DFT results

DFT-PBEsol predicts that a neutral N vacancy in TiN (32-atom cell) has a mean radial displacement of the defect's first coordination shell (positive outward) of 0.086 Å and a displacement d_max of the most displaced host atom of 0.086 Å.